WSeS (space group C2/m), C2/m order with 65% unlike pairs / rev-vdW-DF2 / V/N: 19.4 Å^3/atom
tetragonal NiPtAuZn (space group P4/mmm), moments aligned ferromagnetically / DFT (PBEsol) / net magnetization: 0.07 Bohr magnetons per atom
monoclinic Fe2CoPt3 (space group P2/m) / r2SCAN+rVV10 / net magnetization: 1.62 Bohr magnetons per atom
orthorhombic Cu2CdSnS2Se2 (space group Amm2) / DFT (r2SCAN) (remark: doubtful: the gap is so narrow that the bands may be crossed or inverted) / calculated energy band gap: 0.12 eV
CuSn2Zn3O6 (space group P4mm) / DFT (r2SCAN) (remark: doubtful: a missing or small moment may come from starting with too little spin, or none) / mean density of states in a window of roughly ±0.4 eV centred on E_F: 0.266 states/eV per atom
orthorhombic FeCo2PtNi4 (space group Pmmm) / DFT (PBEsol) / E_f: -0.04 eV/atom
hexagonal CaBi2ZrO6 (space group P-6m2) / DFT (r2SCAN) / V/N: 15.8 Å^3/atom
rhombohedral Mn3Zn (space group R-3m) / DFT (PBEsol) / orbital part of the moment on the most strongly magnetic element: 0.007 μB